First-principles data

We ran a fit to the RPA's screening (on r2SCAN's bands) on CdBe4Te5 (P-4m2) and found that its inverse screening length is 1.20 Å⁻¹.

When SrAgSF (P4/nmm) is calculated with a fit to the RPA's screening (on r2SCAN's bands), the inverse screening length is 1.36 Å⁻¹.

When IrAsTe (P213) is calculated with a fit to the RPA's screening (on r2SCAN's bands), the inverse screening length is 1.38 Å⁻¹.

We ran a fit to the RPA's screening (on r2SCAN's bands) on Bi4O5F2 (P21) and found that its inverse screening length is 1.25 Å⁻¹.

When InAl2N3 (Cmc21) is calculated with a fit to the RPA's screening (on r2SCAN's bands), the inverse screening length is 1.38 Å⁻¹.

When Tl3CaHgTa3O14 (R-3m) is calculated with a fit to the RPA's screening (on r2SCAN's bands), the inverse screening length is 1.36 Å⁻¹.

We ran a fit to the RPA's screening (on r2SCAN's bands) on NaPtRhO4 (Pnma) and found that its inverse screening length is 1.41 Å⁻¹.

We ran a fit to the RPA's screening (on r2SCAN's bands) on cristobalite-like GeSe2 (I-42d) and found that its inverse screening length is 1.18 Å⁻¹.

When (NH4)2Cd(NH3)2(C2O4)Cl2 (P-1) is calculated with a fit to the RPA's screening (on r2SCAN's bands), the inverse screening length is 1.33 Å⁻¹.

We ran a fit to the RPA's screening (on r2SCAN's bands) on BiScO3 (R3c) and found that its inverse screening length is 1.38 Å⁻¹.

We ran a fit to the RPA's screening (on r2SCAN's bands) on ScAlO3 perovskite (Pnma) and found that its inverse screening length is 1.49 Å⁻¹.

When YSc2Ge6SbTe12 (C2/m) is calculated with a fit to the RPA's screening (on r2SCAN's bands), the inverse screening length is 1.18 Å⁻¹.